compound	symmetry	case	functional	electronic DOS in a window of about ±0.2 eV centered on the Fermi energy [states/eV per atom]
Ta2V2GeSi	#99	-	AM05	0.536
NbPt	#10	on the lattice of NbCu	LDA (VWN)	0.521